DFT results

Formula  Symmetry  Case  Theory  Remark  CBM effective mass [m_e]
B2 CsH  -  strained +1.5% in shear between [110] and [001]  r²SCAN  doubtful  0.39
AlGaIn2N4  P3m1  (0001) biaxial strain, ε = +1%  LDA  -  0.10